Simulation summary

PBEsol run on La2AuAgSb4 (P-4m2) finished: E_f = -0.80 eV atom⁻¹